DFT results

diamond cubic Si [Fd-3m], interstitial Os, charge +1, spin 1/2, about D2d symmetry, nucleus: Si with 4 Si at 2.36 to 2.38 Å and 1 Os at 2.75 Å, 2.75 Å from the atom with the most spin, mean of 2 alike | DD-PBE0 on HSE06 geometries (remark: sensitive to the k-mesh; rough, as it's sensitive to the k-mesh; the isotropic part lacks core polarization) | isotropic ²⁹Si hyperfine coupling a 6.14 MHz | axial ²⁹Si hyperfine coupling b (A∥ = a + 2b) -1.58 MHz
4H-carborundum, interstitial Ti, 4H polytype, charge +3, spin 1/2, about Cs symmetry, nucleus: Si with 4 C at 1.84 to 1.97 Å and 1 Ti at 2.54 Å, 2.54 Å from the atom with the most spin | PBEsol on HSE06 geometries (remark: a mean over unlike nuclei or directions; the isotropic part lacks core polarization) | isotropic ²⁹Si hyperfine coupling a 0.90 MHz | axial ²⁹Si hyperfine coupling b (A∥ = a + 2b) 0.26 MHz
sinoite (disilicon dinitride oxide), substitutional P on the Si site complexed with interstitial H, charge -1, spin 1/2, about C1 symmetry, nucleus: Si with 3 N at 1.64 to 1.75 Å and 1 O at 1.65 Å, 4.1 Å from the atom with the most spin | r2SCAN on HSE06 geometries (remark: this charge is never the stable one; the isotropic part lacks core polarization) | isotropic ²⁹Si hyperfine coupling a -9.04 MHz | axial ²⁹Si hyperfine coupling b (A∥ = a + 2b) -1.26 MHz
α-quartz SiO2 [P3221], Pt on Si's site, charge 0, spin 1, about C2 symmetry, nucleus: Si with 4 O at 1.60 to 1.62 Å, 3.3 Å from the atom with the most spin, mean of 2 alike | hybrid DFT (HSE06) (remark: the isotropic part lacks core polarization) | isotropic ²⁹Si hyperfine coupling a 3.64 MHz | axial ²⁹Si hyperfine coupling b (A∥ = a + 2b) -0.47 MHz
β-Si3N4 [P63/m], Ti on Si's site next to a vacancy of N, charge -2, spin 1/2, on the N site with 3 Si at a mean 1.74 Å, about Cs symmetry, nucleus: Si with 3 N at 1.78 to 1.81 Å, 2.57 Å from the atom with the most spin, mean of 2 alike | DD-PBE0 on HSE06 geometries (remark: the isotropic part lacks core polarization) | isotropic ²⁹Si hyperfine coupling a 75.2 MHz | axial ²⁹Si hyperfine coupling b (A∥ = a + 2b) -2.10 MHz